- a-Si3N4 [4.3 NH2 + 4.3 NH per nm²] in comparison with a-SiO2 [4.1 OH per nm²], initial uptake of HfCl4 after the inhibitor butanal (100 Pa; a layer with a one-molecule gap in each cell wherever it stays), precursor at 10 Pa: transition-state theory on rev-vdW-DF2//r2SCAN+rVV10 (no better than guessing on published processes) (remark: this method missed its lab check on sticking probabilities; first steps on ideal surfaces, not a film's selectivity; one patch of a glass that a learned potential made; the slab has a lower form; this approach missed its lab check on selectivity) log10(R_Si3N4/R_SiO2) for uptake at 150 °C 0.1, log10(R_Si3N4/R_SiO2) for uptake at 250 °C 0.4, log10(R_Si3N4/R_SiO2) for uptake at 350 °C 1.0